ordered Ge0.75Si0.25 in #115 | r2SCAN+rVV10 | bulk modulus K: 80 GPa
CaB6 in #221 | the study of doping limits (r2SCAN+rVV10, against HSE06's band edges) | p-type doping limit relative to the valence band maximum: -1.46 eV | n-type doping limit below the conduction band minimum: -2.36 eV
Ga7Ag6O14(11-23) surface in #148 | r2SCAN | surface energy σ: 1.06 J/m^2
Zr2CTe2 in #164 | r2SCAN | E_f: -0.90 eV/atom
Rh4CsGeSiAs in #129 | r2SCAN | bulk modulus K: 65 GPa
Al4Si3O12 in #122, Cu_i | the study of a defect (r2SCAN, against HSE06's band edges, with one trapped carrier's self-interaction removed) | ΔE_f of the defect at midgap under optimal growth conditions for its formation: 1.88 eV | E_f(Cu_i) at E_F = E_VBM + E_g/2 with μ_Cu at its elemental value: 1.88 eV
IrCo3 in #166 | r2SCAN | computed band gap E_g: 0.00 eV
ZnHg2Cu2 in #139 | r2SCAN | mass density: 12.28 g cm⁻³ | E_hull (compound itself excluded from the hull): 139 meV atom⁻¹ | DOS at E_F: 0.24 per eV per atom
ZnIr in #187, face: (0 0 1) | a learned potential, on slabs that it relaxed and DFT didn't | Wulff-averaged surface energy from slabs optimized by a machine learning interatomic potential without DFT relaxation: 2.27 J/m^2 | fractional contribution of the dominant facet family to the Wulff surface area, using MLFF-relaxed rather than DFT-relaxed slabs: 35 % | Wulff shape flatness (MLIP-relaxed slabs, no DFT relaxation): 1 | elongation of the Wulff polyhedron based on surface slabs relaxed by a machine-learned force field instead of DFT: 1.07 | Wulff shape sphericity (MLIP-relaxed slabs, no DFT relaxation): 0.94 | proportion of the equilibrium habit covered by {001} faces, based on MLP-relaxed slabs without DFT re-relaxation: 14 %
Be5MgSr3As6 in #157 | r2SCANh | computed minimum direct band gap: 2.24 eV | computed band gap with SOC: 1.37 eV | mass density: 4.30 g cm⁻³ | E_hull (compound itself excluded from the hull): 43 meV atom⁻¹
NbNaSiO5 in #14 | r2SCAN | bulk modulus K: 91 GPa
V2W4O17 in C2/m | r2SCANh | computed minimum direct band gap: 3.06 eV | mass density: 5.81 g cm⁻³ | E_hull (compound itself excluded from the hull): 77 meV atom⁻¹
HgPdTi2 in #129 | r2SCAN | total magnetic moment per atom: 0.00 μB per atom
CuPTe2 in #15 | r2SCAN+rVV10 | computed band gap E_g: 0.00 eV
W2Ti3NaN6 in #166 | r2SCAN | bulk modulus K: 247 GPa
Sr8Sn8HF31 in P1 | r2SCAN+rVV10 | mass density: 4.89 g cm⁻³ | E_hull (compound itself excluded from the hull): 8 meV atom⁻¹ | cohesive energy of the solid: 4.81 eV/atom
MoZr2CN in #129 | r2SCAN | average volume per atom: 13.3 Å3/atom
BaHgTe2 in Pa-3 | r2SCAN+rVV10 | total magnetic moment per atom: 0.00 μB per atom
Cu2Te2Se in #2 | r2SCAN | bulk modulus K: 37 GPa
Ga2ZnY2O7 in #58 | r2SCAN | mass density: 5.58 g cm⁻³ | E_hull (compound itself excluded from the hull): 45 meV atom⁻¹ | cohesive energy of the solid: 5.69 eV/atom
HfTa3Si2 in Fmm2 | r2SCAN | total magnetic moment per atom: 0.00 μB per atom
SnW13V3As in #107 | r2SCAN | area-averaged γ of the equilibrium crystal shape (ECS): 0.78 J/m^2 | largest {hkl} Wulff area fraction: 82 % | degree of flatness of the equilibrium particle shape: 8.85 | elongation of the Wulff polyhedron: 1 | sphericity of the Wulff shape: 0.47
Ti4Cu3AgO12 in #204 | r2SCAN | mass density: 5.64 g cm⁻³ | E_hull (compound itself excluded from the hull): 50 meV atom⁻¹ | cohesive energy of the solid: 5.57 eV/atom | DOS at E_F: 0.13 per eV per atom
Hg2Cu3Pt4(010) surface in #65 | RPBE | RPBE ΔE_ads(*O): 2.50 eV | RPBE adsorption energy of OOH: 4.08 eV | ΔE_O* − ΔE_OOH* from RPBE: -1.58 eV